Computed values

[DFT-PBEsol] CO3Pb, (010)-oriented film, approximately 8 Å thick, with Se on the outermost O sites: ionization energy = 5.13 eV
[DFT-HSE06] CCaFKO3 (space group P-6m2, no. 187), (11-20) facet, 7.7 Å thick: ionization energy = 6.96 eV
[PBE+D3(BJ)] chalcopyrite AgGaS2, (110) facet, 6.0 Å thick: ionization energy = 5.93 eV
[RPBE] GaAlP2 (space group R3m), (11-20) surface, 7.8 Å film: ionization energy = 5.44 eV
[HSE06@PBE] MoSSe (space group P63mc, no. 186), two-dimensional (2D) nanosheet, 2-layer-thick film (remark: doubtful): ionization energy = 6.02 eV
[DFT-PBE] rock-salt SnTe (space group Fm-3m), (001) surface, 12.6 Å film: ionization energy = 3.94 eV
[PBE+D3] CdHgSSe (space group R3m, no. 160), (11-20) facet, 8.6 Å thick: ionization energy = 5.69 eV
[DFT-PBEsol] Ge4Se2SnTe3 (space group Cm, no. 8), (010) facet, 8.2 Å thick: ionization energy = 4.68 eV
[r²SCAN+rVV10] Bi2Sb2SeTe5, two-dimensional (2D) nanosheet: ionization energy = 5.28 eV
[DFT-PBEsol] BrCl5Mg3, two-dimensional (2D) nanosheet: ionization energy = 7.87 eV
[HSE06@PBE] GeO4Si (space group Cmmm, no. 65), (100) facet, 12.1 Å thick: ionization energy = 9.44 eV
[DFT (LDA)] As3In5Sb2 (space group I-4m2, no. 119), (100) facet, 6.7 Å thick: ionization energy = 4.73 eV
[DFT-r2SCAN] Ge2Sb2Te5 (space group Cm), (010) surface, 12.0 Å film: ionization energy = 4.64 eV
[HSE06@PBE] GeN4Si2 (space group P21/m, no. 11), (010) facet, 4.4 Å thick: ionization energy = 6.77 eV
[HSE06@PBE] OSn (space group Pmn21, no. 31), two-dimensional (2D) nanosheet, 2-layer-thick film: ionization energy = 5.82 eV; vs measured: OSn (P4/nmm): ionisation energy = 4.65 eV (film, p-type, measured in air, photoelectron spectroscopy in air)
[PBEsol+D3(BJ)] AlH3 (space group R-3c), (11-20) surface, 4.5 Å film: ionization energy = 6.29 eV